Calculated properties

TaCl5 adsorbed on Si(100)-(2×1), with one Cl on each dimer atom (coverage 0.85 per nm², intact) was studied in r2SCAN+rVV10, where its length of the shortest adsorbate-to-surface Ta-Cl bond equals 3.24 Å and its largest change in Ta–Cl bond distance upon adsorption equals 0.048 Å.